Computed values

According to DFT-PBEsol, the (100) surface of Sc5AsSe5 (C2/m) (17.1 Å film) has a surface energy of 1.3 J/m2.
At the DFT-PBEsol level, HfCa₆S₈ (Fm-3m, #225) shows a longitudinal speed of sound in a polycrystal of 5.690 km/s, a transverse speed of sound in a polycrystal of 3.379 km/s and an elastic Debye temperature of 389.9 K.
At the DFT-r2SCAN level, Al₃CuIn₂MgGe₂ (Amm2, #38) shows a reflectance at 589 nm of 74.05 %, a refractive index at 589 nm of 3.264, an extinction coefficient at 589 nm of 5.668, a refractive index at 193 nm of 0.395 and an extinction coefficient at 193 nm of 2.269.
At the MACE-MPA-0 (machine-learned potential) level, Al₅Zn₂Sr (Immm, #71) shows a formation energy of -0.2 eV/atom.
According to DFT-PBEsol, Ga₄AuPd₃Ca₂ (C222, #21) (remark: doubtful: the k-mesh, or the interpolation on it, may be too coarse) has a lattice constant a of 6.055 Å, a lattice constant b of 6.079 Å and a lattice constant c of 10.25 Å.
According to rev-vdW-DF2, an Al substitutional on B (Al_B) in Pt₄BaB₄ (I4/m, #87) (1 of 12 replaced) (remark: doubtful: it includes the strain energy of another functional's geometry) has a substitution energy of -0.6 eV.
At the r²SCAN+rVV10 level, a Fe substitutional on Pd (Fe_Pd) in Al₄Au₃PdY₂ (P-4m2, #115) (1 of 4 replaced) shows a density of states within about 0.4 eV of the Fermi level of 0.459 states/eV per atom, a spin polarisation near the Fermi level of -3.59 %, a net spin moment of the cell of 2.449 μB and a largest spin moment on one atom of 2.711 μB.
According to DFT-PBEsol, SnNi₂Ce₂ (Immm, #71) has a magnetic moment of 0.1 μB/atom.